Crystal, Case, Method, Remark, Result
gaseous Mo(NMe2)3, name: tris(dimethylamido)molybdenum, r²SCAN-D4//ωB97X-D3(BJ), not checked against measurements, electron affinity at the fixed neutral geometry 0.08 eV; EA (adiabatic) 0.20 eV; vertical detachment energy of the anion 0.17 eV
gaseous SnMeI, name: iodo(methyl)tin, ωB97M-V//ωB97X-D3(BJ), "not checked against measurements; probably a little low, as the bonds to iodine come out too short", electron affinity at the fixed neutral geometry 1.19 eV; vertical detachment energy of the anion 1.42 eV
gaseous CoI(CO)2, name: dicarbonyliodocobalt, PBE0-D3(BJ)//ωB97X-D3(BJ), "not checked against measurements; probably a little low, as the bonds to iodine come out too short", electron affinity at the fixed neutral geometry 1.44 eV; vertical detachment energy of the anion 2.08 eV
gaseous SeHI, name: hydridoiodoselenium, PBE0-D3(BJ)//ωB97X-D3(BJ), "not checked against measurements; probably a little low, as the bonds to iodine come out too short", electron affinity at the fixed neutral geometry 0.89 eV; vertical detachment energy of the anion 2.79 eV
gaseous GeF4, name: germanium tetrafluoride, ωB97M-V//ωB97X-D3(BJ), not checked against measurements, electron affinity at the fixed neutral geometry 0.20 eV; EA (adiabatic) 1.50 eV; vertical detachment energy of the anion 3.68 eV
gaseous Ni(MeCp)F, name: fluoro(methylcyclopentadienyl)nickel, PBE0-D3(BJ)//ωB97X-D3(BJ), not checked against measurements; the double hybrid and the other functionals disagree, electron affinity at the fixed neutral geometry 0.83 eV; EA (adiabatic) 1.07 eV; vertical detachment energy of the anion 1.69 eV
gaseous NiI(NH2), name: amidoiodonickel, B2GP-PLYP-D3(BJ)//ωB97X-D3(BJ), "not checked against measurements; probably a little low, as the bonds to iodine come out too short", electron affinity at the fixed neutral geometry 2.72 eV; vertical detachment energy of the anion 2.79 eV
gaseous HfOI, name: iodooxohafnium, r²SCAN-D4//ωB97X-D3(BJ), "not checked against measurements; probably a little low, as the bonds to iodine come out too short", electron affinity at the fixed neutral geometry 1.61 eV; vertical detachment energy of the anion 1.78 eV
gaseous RhO3, name: rhodium trioxide, B2GP-PLYP-D3(BJ)//ωB97X-D3(BJ), not checked against measurements; the double hybrid and the other functionals disagree, electron affinity at the fixed neutral geometry 4.62 eV; EA (adiabatic) 4.83 eV; vertical detachment energy of the anion 4.99 eV
gaseous Fe(CO)4, name: tetracarbonyliron, CCSD(T)//ωB97X-D3(BJ), not checked against measurements; a ground state's spin is unsure; spin-contaminated, electron affinity at the fixed neutral geometry 1.50 eV; EA (adiabatic) 2.38 eV
gaseous InClI, name: chloroiodoindium, B2GP-PLYP-D3(BJ)//ωB97X-D3(BJ), "not checked against measurements; probably a little low, as the bonds to iodine come out too short", electron affinity at the fixed neutral geometry 2.66 eV; vertical detachment energy of the anion 3.57 eV
gaseous AlH3, name: aluminium trihydride, r²SCAN-D4//ωB97X-D3(BJ), not checked against measurements, electron affinity at the fixed neutral geometry 0.40 eV; EA (adiabatic) 0.56 eV; vertical detachment energy of the anion 1.10 eV
gaseous CrO2(NH2)2, name: diamidodioxochromium, ωB97M-V//ωB97X-D3(BJ), "not checked against measurements; unsure, as CCSD(T) disagrees; the double hybrid and the other functionals disagree; a structure keeps a stray imaginary mode", electron affinity at the fixed neutral geometry 1.50 eV; EA (adiabatic) 2.35 eV
gaseous FeCp(CO)2, name: dicarbonyl(cyclopentadienyl)iron, ωB97M-V//ωB97X-D3(BJ), not checked against measurements; the double hybrid and the other functionals disagree, electron affinity at the fixed neutral geometry 0.64 eV; EA (adiabatic) 1.02 eV; vertical detachment energy of the anion 1.27 eV
gaseous CuF, name: copper monofluoride, PBE0-D3(BJ)//ωB97X-D3(BJ), not checked against measurements, electron affinity at the fixed neutral geometry 1.31 eV; EA (adiabatic) 1.33 eV; vertical detachment energy of the anion 1.45 eV
gaseous SnF2I, name: difluoroiodotin, r²SCAN-D4//ωB97X-D3(BJ), "not checked against measurements; probably a little low, as the bonds to iodine come out too short", electron affinity at the fixed neutral geometry 3.18 eV; vertical detachment energy of the anion 4.07 eV